Simulation summary

## MoPbLi2Cl8 in #2
r²SCAN+U+rVV10 shifted to the HSE06 gap results
theoretical onset–gap separation (E_onset − E_gap): 0.17 eV
threshold energy for direct absorption of 10 per micrometer: 3.69 eV
direct-transition absorption coefficient α(589 nm): 2.5 per μm
ideal solar cell efficiency for a 0.5 μm thick absorber with direct absorption only: 23.7 %